Compound; Symmetry; Functional; Result
ordered Cd0.8Zn0.2O; I4, No. 79; r²SCAN; CBM effective mass 0.16 m_0
AlPt2CaSi; I-4m2, No. 119; r²SCAN; bulk resistivity times mean free path along the axis where the product is largest 21.9 ×10⁻¹⁶ Ω m²